DFT results

When Ta7Nb11Te24 (space group P2/m) is calculated with DFT-r2SCAN, the root-mean-square band velocity at E_F is 2.56 10⁵ m/s, the a-axis plasma frequency is 1.69 eV, the unscreened plasma frequency along b is 2.22 eV, the plasma frequency ω_p along c is 1.61 eV and the ratio of the largest to the intermediate plasma frequency (r2SCAN) is 1.2.
When Nb2O3F3 (space group R-3m) is calculated with DFT-r2SCAN, the root-mean-square band velocity at E_F is 4.69 10⁵ m/s.
When 1T-TiSe2 (space group P-3m1) is calculated with DFT-r2SCAN, the root-mean-square band velocity at E_F is 3.85 10⁵ m/s, the a-axis plasma frequency is 2.31 eV, the unscreened plasma frequency along b is 2.31 eV and the plasma frequency ω_p along c is 0.89 eV.
When the gallium aluminum carbide GaAl2C (space group P-3m1) is calculated with DFT-r2SCAN, the root-mean-square band velocity at E_F is 11.50 10⁵ m/s, the a-axis plasma frequency is 6.07 eV, the unscreened plasma frequency along b is 6.07 eV and the plasma frequency ω_p along c is 2.61 eV.